Calculated properties

1. Ru substituting for one Ti atom at a depth of 4.7 Å in Si-terminated C54 TiSi₂(111), crystal axes a, b, c in order of increasing length: rev-vdW-DF2 (remark: the clean surface is partly reconstructed) height of Ru relative to the top atomic plane of the clean surface -4.74 Å, Ru offset from the lattice site 0.06 Å, r(Ru–nearest Si) 2.52 Å, net charge on ruthenium (Bader partitioning) -0.68 e, maximum host-atom displacement Δr_max 0.13 Å
2. a-Ta₂O₅ (4.7 OH/nm²), surface O atom (bonded to H and Ta; donating an H bond to O; 1.2 Å below the surface's top heavy atom; one of 3 alike): r2SCAN ΔSCF on r2SCAN+rVV10 geometries (remark: its lab check passed, but had no case like this; one small patch, and a learned potential made the glass; the surface is metastable, as it has a lower form) O 1s core ionization energy (vacuum-level reference, calibrated using one measured peak) 535.55 eV, O 1s core-level shift with respect to the substrate line 0.32 eV, ΔBE_initial(O 1s) vs. substrate peak -0.50 eV, final-state (screening) contribution to the O 1s binding energy shift from the substrate line 0.82 eV
3. N diffusion into the Ru(10-10) surface, N coverage 1.4 × 10¹⁴ cm⁻², on-surface → subsurface (to 2.15 Å depth), lowest-energy site for each: BEEF-vdW on rescaled rev-vdW-DF2 geometries overall energy barrier without zero-point correction 1.56 eV
4. heterobilayer of MoS₂ stacked on polar α-In₂Se₃, √7×√7 on 2×2 cells, rotated by 19°, the polar layer strained to fit, the polar layer's dipole towards MoS2, which lies on its fourfold side: rev-vdW-DF2 with spin-orbit coupling (remark: not checked against measurements) energy of the MoS₂ conduction band minimum minus that of the polar layer 0.372 eV, ECB of MoS₂ on the vacuum scale (zero in the vacuum beneath the polar layer) -5.457 eV
5. TiP-type HfP (space group P63/mmc), r2SCAN structure: HSE06 + Boltzmann transport with a constant mean free path (remark: the same calculation in r2SCAN missed its lab check) Hall carrier density at 295 K from the absolute value of the average Hall coefficient 0.511 ×10²² cm⁻³, carrier Hall mobility normalised to a mean free path of 1 nm at 295 K 4.63 cm²/(V s)
6. aqueous cleavage of the Ga-O bond of Ga(OH)2(H2O)-OGa(OH)2(H2O) (a cluster model of Ga2O3) by oxalic acid, explicit solvation by 3 further H2O, 1 mol dm⁻³ etchant, mechanism in which the metal first coordinates the new ligand: r2SCAN-D4/SMD//B3LYP-D4 (remark: this method missed its lab check; includes the metal's uptake of water; the metal may hold too few waters; forms with a further bridge, which can be much lower, were left out) ΔGRC relative to isolated reactants (T = 25 °C) -18.8 kJ mol⁻¹, G_rel of the 1st TS (forming Ga–O bond, 25 °C, zero at separated reactants) -5.3 kJ mol⁻¹, free energy of intermediate 1 (bond not yet cleaved, new ligand other than water bound to the metal) at 25 °C with respect to the separated reactants -38.3 kJ mol⁻¹, G(INT2) − G(separated reactants) at 25 °C (bond intact, new non-aqua ligand on the metal) -85.7 kJ mol⁻¹, G(TS3, Ga-O breaking + H transfer) − G(separated reactants) at 25 °C -31.2 kJ mol⁻¹, G(product complex) − G(separated reactants) at 25 °C -65.5 kJ mol⁻¹
7. gaseous ZnEt2(AsH3), name: (arsine)diethylzinc: r2SCAN-D4//ωB97X-D3(BJ) (remark: not checked against measurements; the ion is at best metastable) electron affinity E(optimized neutral) − E(optimized anion) -0.02 eV, vertical detachment energy of the anion 1.19 eV
8. H₃PO₄-induced splitting of YCl₂(H₂O)-OY(OH)₂(H₂O) (Y₂O₃ model cluster) at its Y–O bond under aqueous conditions, explicit solvation by 3 further H2O, 1 mol dm⁻³ etchant, mechanism in which the metal first coordinates the new ligand: B3LYP-D4/C-PCM (remark: this method missed its lab check; the metal has fewer neighbors than in many solids, so may react far more easily than its film; the metal may hold too few waters; ωB97M-V's barriers on metals are below measured ones; forms with a further bridge, which can be much lower, were left out) Gibbs free energy increase at 25 °C between the two points that define the ωB97M-V barrier 42.7 kJ mol⁻¹